First-principles data

[r2SCAN meta-GGA] ScTaAl2 (space group P4/mmm): DOS at the Fermi level (SOC included) = 0.37 per eV per atom, atomisation energy per atom including spin-orbit effects = 5.04 eV per atom
[r2SCAN+rVV10] Na₂Cu₂PuTe₄ (space group C2/m): DOS at the Fermi level (SOC included) = 0.39 per eV per atom
[r2SCAN meta-GGA] Sc₅Co₂PtIn₂ (space group P4/mbm): DOS at the Fermi level (SOC included) = 0.53 per eV per atom
[r2SCAN meta-GGA] BaIrZn₂In (space group P4/mmm): DOS at the Fermi level (SOC included) = 0.42 per eV per atom
[r2SCAN meta-GGA] Cu₂SbTe (space group P6̄m2): DOS at the Fermi level (SOC included) = 0.43 per eV per atom
[r2SCAN meta-GGA] Sc₄CBi₂N (space group P3̄m1): DOS at the Fermi level (SOC included) = 0.47 per eV per atom
[r2SCAN meta-GGA] Am₂(CN₂)₃ (space group C2/m): DOS at the Fermi level (SOC included) = 0.35 per eV per atom
[r2SCAN meta-GGA] CoPd₄Pt₅ (space group P4/mmm): DOS at the Fermi level (SOC included) = 1.30 per eV per atom
[r2SCAN meta-GGA] VW₂Pt₈ (space group C2/m): DOS at the Fermi level (SOC included) = 0.83 per eV per atom, atomisation energy per atom including spin-orbit effects = 5.86 eV per atom
[r2SCAN meta-GGA] AuZr₄S₈ (space group F4̄3m): DOS at the Fermi level (SOC included) = 0.31 per eV per atom
[r2SCAN meta-GGA] BaAg4Sn6 (space group P-6m2): DOS at the Fermi level (SOC included) = 0.38 per eV per atom
[r2SCAN meta-GGA] Sr₂PdPt₃Sb₄ (space group P4̄m2): DOS at the Fermi level (SOC included) = 0.48 per eV per atom
[r2SCAN+rVV10] GeTeSe (space group Pmm2): DOS at the Fermi level (SOC included) = 0.26 per eV per atom
[r2SCAN meta-GGA] Pu₂O₂Cl (space group P3̄m1): DOS at the Fermi level (SOC included) = 0.90 per eV per atom
[r2SCAN meta-GGA] BaCa₃Au₂ (space group C2/m): DOS at the Fermi level (SOC included) = 0.67 per eV per atom
[r2SCAN meta-GGA] SrInSn (space group P6₃/mmc): DOS at the Fermi level (SOC included) = 0.12 per eV per atom